PET-OMAD-S (machine-learned potential) run on triclinic Ti2TaNb3 (P-1, #2) finished: V/N = 17 Å^3/atom
HSE run on MgZr6Bi2 (P31m), neutral Mg interstitial, 27-atom cell finished: electronic DOS in a window of about ±0.4 eV centered on the Fermi energy = 0.539 states/eV per atom
HSE run on trigonal Ti10Si7 (P-31m, #162), neutral point defect Si_{i}, 34-atom cell finished: electronic DOS in a window of about ±0.4 eV centered on the Fermi energy = 0.447 states/eV per atom
r²SCAN run on tetragonal Zr2Nb2CN (P4mm, #99), point defect Hf_{Zr} (next to 1 N), 5.56% Hf finished: lattice constant a = 3.152 angstrom, lattice parameter c = 9.147 angstrom, mean nearest-neighbor distance dNN of the dopant site = 2.240 angstrom, relative change in volume per atom = -0.110 %
r²SCAN run on rhombohedral Ti5V8 (R-3m, #166), neutral point defect Vac_{V} (12-fold site), 52-atom cell finished: electronic DOS in a window of about ±0.4 eV centered on the Fermi energy = 1.387 states/eV per atom
HSE run on monoclinic ScInGa2N4(010) slab (C2/m, #12), 7.8 Å film finished: E_vac − E_CBM = 4.3 eV
GGA-PBEsol run on NbAu4 (I4/m), (100) surface, 9.6 Å film finished: calculated E_gap = 0.0 eV
LDA run on CuZrI6 (C2), neutral Zr vacancy, 32-atom cell, from the pure elements (remark: doubtful: it includes the strain energy of another functional's geometry) finished: defect formation energy = 6.2 eV
PBEsol+DMFT run on Ni8SiGe7 (R3) finished: largest lasting magnetic moment of any d shell in the paramagnetic regime = 0.040 μB, largest instantaneous d-electron local moment = 0.973 μB, quasiparticle mass renormalization = 1.177
r²SCAN+rVV10 run on hexagonal YNi4Ga6 (P-6m2, #187), neutral point defect V_{Ni} (9-fold site), 33-atom cell, from the pure elements finished: defect formation energy = 0.8 eV
DD-r²SCANH run on tetragonal AcOBr (P4/nmm, #129) finished: calculated largest gap near EF = 6.312 eV, calculated energy gap between occupied and unoccupied states = 6.312 eV
SevenNet-0 (machine-learned potential) run on hexagonal HCoOCl(11-20) slab (P63mc, #186), 8.2 Å film finished: surface energy per unit area = 0.3 J/m2